r2SCAN with hybrid band edges gives the 4H-SiC/amorphous Si0.8Sc0.2O1.9 interface (remark: a learned potential made the glass) a valence band offset (barrier for holes) of 3.03 eV. r2SCAN with hybrid band edges predicts that the gallium nitride/amorphous Be2La2O5 interface (remark: a learned potential made the glass) has a valence band offset (barrier for holes) of 0.887 eV. r2SCAN with hybrid band edges predicts that the 4H-SiC/amorphous La0.6Zr0.4O1.24N0.31 interface (remark: a learned potential made the glass) has a valence band offset (barrier for holes) of 0.741 eV. r2SCAN with hybrid band edges predicts that the gallium nitride/amorphous Al0.6P0.4O1.9 interface (remark: a learned potential made the glass) has a valence band offset (barrier for holes) of 1.64 eV. r2SCAN with HSE06 band edges gives an AuW gate electrode on amorphous zirconia (remark: a learned potential made the glass; doubtful) a Schottky barrier height for holes of 3.48 eV. r2SCAN with HSE06 band edges predicts that a Ba3Be gate electrode on amorphous hafnium oxide (remark: a learned potential made the glass; doubtful) has a Schottky barrier height for holes of 4.55 eV. r2SCAN with HSE06 band edges gives a BaY gate electrode on amorphous hafnium oxide (remark: a learned potential made the glass; doubtful) a Schottky barrier height for holes of 4.59 eV. r2SCAN with hybrid band edges predicts that the gallium nitride/amorphous Ge2Ta2O9 interface (remark: a learned potential made the glass) has a valence band offset (barrier for holes) of 1.64 eV. r2SCAN with HSE06 band edges predicts that a CaIr gate electrode on amorphous hafnium oxide (remark: a learned potential made the glass; doubtful) has a Schottky barrier height for holes of 4.51 eV. r2SCAN with hybrid band edges predicts that amorphous La0.6Si0.4O1.7 on 4H-SiC (remark: a learned potential made the glass) has a valence band offset (barrier for holes) of 1.73 eV. r2SCAN with HSE06 band edges predicts that a tungsten gate electrode on amorphous silica (remark: a learned potential made the glass; doubtful) has a Schottky barrier height for holes of 5.00 eV. r2SCAN with HSE06 band edges gives a HfPt gate electrode on amorphous hafnium silicate (remark: a learned potential made the glass; doubtful) a Schottky barrier height for holes of 4.67 eV. r2SCAN with hybrid band edges predicts that the 4H-SiC/amorphous La0.7Al0.3O1.5 interface (remark: a learned potential made the glass) has a valence band offset (barrier for holes) of 1.96 eV. r2SCAN with HSE06 band edges predicts that an OsRh gate electrode on amorphous hafnium silicate (remark: a learned potential made the glass; doubtful) has a Schottky barrier height for holes of 3.91 eV. r2SCAN with hybrid band edges predicts that amorphous Zr0.6Ca0.4O0.97N0.42 on 4H-SiC (remark: a learned potential made the glass) has a valence band offset (barrier for holes) of 0.898 eV. r2SCAN with HSE06 band edges gives Al3Pt on amorphous Al2O3 (remark: a learned potential made the glass; doubtful) a Schottky barrier height for holes of 4.68 eV. r2SCAN with HSE06 band edges gives an OsPt gate electrode on amorphous hafnium oxide (remark: a learned potential made the glass; doubtful) a Schottky barrier height for holes of 3.02 eV. r2SCAN+rVV10 with HSE06 band edges predicts that the fcc platinum (100)/cubic cesium lead bromide (100) interface (remark: this method failed a lab check: a barrier's change between two metals on one substrate) has a Schottky barrier height for holes of 0.194 eV. r2SCAN with HSE06 band edges predicts that an AuCa gate electrode on amorphous alumina (remark: a learned potential made the glass; doubtful) has a Schottky barrier height for holes of 5.02 eV.